Computed values

- SnZrSe2Te2 in Cm: HSE06+D3(BJ) calculated band gap 0.00 eV